{"formula": "Ba3Sc4O9", "sg": "R-3m", "case": "Sc vacancy, site 6c at 0 0 0.28", "xc": "r2SCAN with HSE06 band edges", "remark": "further charges may be stable", "zero phonon line (electron capture at charge +1) [eV]": 3.53, "relaxation energy (electron capture at charge +1) [eV]": 3.04, "mean phonon energy (electron capture at charge +1) [meV]": 44, "lower bound on the Huang Rhys factor (electron capture at charge +1)": 68.7, "classical barrier to nonradiative capture (electron capture at charge +1) [eV]": 0.02}
{"formula": "Ir₃Fe(1 1 1)", "sg": "Pm3̄m", "case": "outermost layer Ir3Fe, subsurface Ir3Fe", "xc": "DFT-r2SCAN", "work function [eV]": 5.22}
{"formula": "BaZr(BO₃)₂ (barium zirconium borate)", "sg": "R3̄", "case": "interstitial O, growth conditions most conducive to defect formation", "xc": "r2SCAN with HSE06 band edges", "remark": "further charges may be stable", "formation energy with Fermi level in mid gap [eV]": 0.74}
{"formula": "YP₀.₅V₀.₅O₄", "sg": "I4₁/amd", "case": "configurationally random alloy", "xc": "DFT-r2SCAN", "mixing energy [meV/atom]": 3.9, "interaction parameter [eV per shared site]": 0.094, "density [g/cm³]": 4.24, "volume above Vegard's law [%]": 0.1}
{"formula": "FeNaK₂O₃(1 1 1)", "sg": "Cmme", "case": "outermost layer KNa, subsurface O, from the bulk band edges", "xc": "r2SCAN+U", "electron affinity [eV]": 0.35}
{"formula": "SiTeS", "sg": "P21/c", "case": "(100) surface, ending in Te over S, from the bulk band edges", "xc": "DFT-HSE06", "ionization potential [eV]": 6.04}
{"formula": "PdIrB", "sg": "Fdd2", "case": "dilute substitutional O on the B site", "xc": "DFT-r2SCAN", "heat of solution at saturation [eV]": 5.67, "change of volume [Å³ per solute atom]": 2.7}
{"formula": "bixbyite indium oxide", "sg": "Ia3̄", "case": "complex formed by substitutional Zn on the In site and substitutional Zr on the In site", "xc": "DFT-HSE06", "remark": "the host may rearrange around Zn_In(+1)", "binding energy (positive if they attract) (Zn_In(+1) + Zr_In(+1) → Zn_In–Zr_In(+2)) [eV]": -0.25}
{"formula": "Mg₂Na₁₄Te₉", "sg": "P3̄", "case": "substitutional Pr on the Na site, at (x, y, z) = (0.02, 0.35, 0.09), Wyckoff 6g", "xc": "DFT-HSE06", "remark": "further charges may be stable; 4f levels left out", "transition level above valence band (+2/+1) [eV]": 2.13, "transition level below conduction band (+2/+1) [eV]": 0.90, "transition level above valence band (+1/0) [eV]": 2.94, "transition level below conduction band (+1/0) [eV]": 0.09}
{"formula": "low-pressure magnesium boron nitride", "case": "B on the N site, Wyckoff position 4e at (0, 0, 0.08)", "xc": "r2SCAN with HSE06 band edges", "remark": "further charges may be stable", "transition level above valence band (-1/-2) [eV]": 2.50, "transition level below conduction band (-1/-2) [eV]": 0.04}
{"formula": "LiNbCl₆ (lithium hexachloroniobate)", "sg": "R3̄", "case": "substitutional Dy on the Li site", "xc": "r2SCAN+rVV10 with HSE06 band edges", "remark": "further charges may be stable; The perfect crystal gains by a distortion that a defect or a carrier set off in another calculation, so it is probably unstable at 0 K, and these numbers are for the undistorted form", "unpaired electrons outside 4f shells (charge +2)": 0.00, "unpaired electrons outside 4f shells (charge +1)": 1}
{"formula": "triclinic copper tungstate(0 0 1)", "case": "outermost layer O, subsurface CuO, from the bulk band edges", "xc": "DFT-HSE06", "ionization potential [eV]": 8.12}